Calculated properties

Formula & Symmetry & Case & Theory & Remark & Result \\
\hline
hexagonal C$_3$N$_4$Nb$_7$ & P$\bar{6}$m2, no. 187 & - & PET-OMat-S (machine-learned potential) & - & incompressibility 292 GPa \\
(11$\bar{2}$0)-oriented rhombohedral Fe-Ni compound Fe$_4$Ni$_3$ surface & R3m, no. 160 & 3.7 Å film & EAM (force field) & - & surface energy σ 1.85 J/m^2 \\
monoclinic Fe-Ni-Ir-Ga compound Fe$_5$Ni$_3$Ir$_3$Ga & C2, no. 5 & - & GGA-PBEsol & - & net magnetic moment μ 1.12 μ_B/atom \\
hexagonal Ni-Sn compound Ni$_2$Sn$_3$ & P6$_3$/mmc, no. 194 & - & r²SCAN & - & cell parameter a 4.166 Å; unit cell dimension c 12.42 Å \\
In2Ga2STe3 & R3m & (11-20) surface, 4.1 Å film & HSE & - & IP 5.48 eV \\
tetragonal Sc$_2$Sb (scandium antimonide) & P4/nmm, no. 129 & (101) face, 14.7 Å film & HISS+SOC & - & average DOS within approximately ±0.2 eV of the Fermi level 0.664 states/eV per atom \\
tetragonal Mg-La-Pd compound Mg$_2$LaPd$_2$ & I4/mmm, no. 139 & - & GGA-PBEsol & - & average DOS within approximately ±0.4 eV of the Fermi level 0.513 states/eV per atom \\
monoclinic Ni-Al-Zn-Ga compound Ni$_3$Al$_2$ZnGa & C2/m, no. 12 & - & r²SCAN & - & average DOS within approximately ±0.4 eV of the Fermi level 0.468 states/eV per atom; ΔH$_{mix}$ relative to Ni$_3$Zn$_3$Ga (R$\bar{3}$m) and Ni$_3$Al$_3$Ga (R$\bar{3}$m) 5.316 meV per atom \\
Ta2PtAl3 & R-3m & neutral Pt vacancy, 24-atom cell & r²SCAN & - & avg. 1NN radial relaxation around the defect (+ outward, − inward) -0.129 Å; max. displacement of host atoms 0.161 Å \\
PbMn2Cl6 & P-31m & - & DFT-LDA & - & maximum spin magnetic moment on a single atom 4.768 μ_B \\
(100)-oriented tetragonal europium hydride bromide surface & P4/nmm, no. 129 & 4.1 Å film & HSE & - & electron affinity 2.37 eV \\
TiIr4Zn2Ga & P4/mmm & neutral Ti vacancy, 32-atom cell & r2SCAN+SOC & - & average DOS within approximately ±0.4 eV of the Fermi level 0.372 states/eV per atom \\
orthorhombic Au$_4$Si (gold silicide) & C222$_1$, no. 20 & Ge replacing Si, 1 in 6 & MACE-MPA-0 (machine-learned potential) & doubtful & substitutional energy 0.35 eV \\
(010)-oriented monoclinic Pb$_6$S$_5$Te surface & C2/m, no. 12 & 12.8 Å film & sX-LDA & - & calculated band-gap energy 1.40 eV \\
orthorhombic W$_2$B$_3$ (tungsten boride) & Imm2, no. 44 & (100) face, 6.1 Å film & HSE & - & calculated band-gap energy 0.00 eV \\
(101)-oriented tetragonal Ni-In-Al compound Ni$_3$InAl$_2$ surface & P4/mmm, no. 123 & 11.1 Å film & r²SCAN & - & average distance from each atom to its closest neighbor 2.446 Å; vertical distance between the film's topmost and bottommost nuclei 10.02 Å; minimum atomic pair distance r$_{min}$ 2.346 Å \\